DFT results

| formula | space group | system | theory | remark | result |
|---|---|---|---|---|---|
| tetragonal Ti2NbN3 | I4/mmm | (110) surface plane, slab thickness = 8.6 Å | DFT (PBEsol) | - | density of states N(E) averaged over approximately EF ± 0.2 eV 0.481 states/eV per atom |
| orthorhombic Ge2SnSiO8 | Immm | neutral vacancy on the O sublattice (V_O) (next to 1 Ge, 1 Si and 1 Sn), 36-atom supercell, elemental reference states | DFT (PBEsol) | - | defect formation energy 4.51 eV |
| orthorhombic BaSrTiSnO6 | Pmmm | - | HSE03 | - | theoretical E_gap 4.00 eV |
| orthorhombic NbWSe4 | Pmmn | - | r²SCAN+rVV10 | doubtful | density of states N(E) averaged over approximately EF ± 0.4 eV 0.428 states/eV per atom |